Computed values

formula & system & functional & remark & result \\
\hline
bare anatase TiO2(101) & ordered monolayer of the carboxylic acid C13H26O2 (R-COOH → RCOO* + H*, R = dodecyl, H* on a surface anion), 5.17 molecules per nm², 2 per cell & optB88-vdW on rev-vdW-DF2 geometries & not checked against measurements & SAM formation energy per molecule vs the unfunctionalized surface and gas-phase precursor (negative if exothermic) -2.65 eV \\
clean cobalt (0001) surface & ordered monolayer of the carboxylic acid C9H18O2 (R-COOH → RCOO* + ½ H2, R = octyl), coverage 4.76 molecules nm⁻², 1 per surface cell & BEEF-vdW on rev-vdW-DF2 geometries & not checked against measurements & SAM formation energy per molecule vs the unfunctionalized surface and gas-phase precursor (negative if exothermic) -1.23 eV; work function of the bare surface 5.14 eV \\
bare W(110) & ordered monolayer of the phosphonic acid C10H6F17O3P (R-PO(OH)2 → RPO3* + H2, R = 1H,1H,2H,2H-perfluorodecyl), 2.36 molecules per nm², 1 per cell & r2SCAN+rVV10 on rev-vdW-DF2 geometries & not checked against measurements & SAM formation energy per molecule vs the unfunctionalized surface and gas-phase precursor (negative if exothermic) -4.19 eV; work function of the bare surface 5.01 eV \\
clean copper (100) surface & ordered monolayer of the carboxylic acid C19H38O2 (R-COOH → RCOO* + ½ H2, R = octadecyl), coverage 3.94 molecules nm⁻², 1 per surface cell & r2SCAN+rVV10 on rev-vdW-DF2 geometries & not checked against measurements & SAM formation energy per molecule vs the unfunctionalized surface and gas-phase precursor (negative if exothermic) -2.73 eV; work function of the bare surface 4.66 eV \\